Computed values

crystal, system, theory, remark, "E_bind(F) referenced to F interstitial 4.3 Å deep in a-SiO2, EF = EV of Si, positive for binding [eV]", "binding energy of F relative to an interstitial F 4.3 Å into the amorphous SiO2, EF at midgap of Si (positive = bound) [eV]", "Eb (>0 bound) vs. interstitial F at 4.3 Å in a-SiO2, EF = E_CBM(Si) [eV]"
O dangling bond (backed by one Si) with added F near the interface of SiO2 on Si(001), distance from interface 1 into the amorphous SiO2: 4.0 Å, r2SCAN, "one site in one model; the site was built around H, so may be tight; a lower structure may be missing; the passivant doesn't stay bonded at the defect; the defect moves or rebonds away from this site; not checked against measurements", -0.79, -1.05, -1.05